Simulation summary

rev-vdW-DF2 predicts that the band of the twist of SiH2 bonded to Cl and Ge (one mode per cell) at the reacting site before the step SiH2Cl* → SiH* + HCl(g) (at two bonded surface atoms (Ge-SiH2Cl and Ge-H)) on otherwise H-covered Si(110) (1.3 nm² cell) has a harmonic wavenumber of 666 cm-1.
ωB97M-V//ωB97X-D3(BJ) predicts that the gas-phase dissociation Hf(NMe2)3(OiPr)⁺ → Hf(NMe2)2(OiPr)⁺ + NMe2 (remark: not checked against measurements) has a dissociation energy at 0 K of 2.50 eV.
optB88-vdW//rev-vdW-DF2 predicts that splitting of Rh(CH2CHCH)(CO)2* into Rh(CO)2* + CH2CHCH* on the mixed aluminum/rhodium-terminated RhAl(110) surface (remark: the same calculation in rev-vdW-DF2 missed its lab check; the saddle has no imaginary mode on a rigid slab) has an activation barrier from the adsorbed reactant of 0.44 eV.
DD-PBE0 on HSE06 geometries predicts that the F(i)-F(i) associate in bixbyite In2O3 (charge -1, spin 1/2, about C1 symmetry, nucleus: In with 6 O at 2.11 to 2.24 Å, 4.64 Å from the atom with the most spin) has a net spin on the atom (in its Voronoi cell) of 0.000 electrons.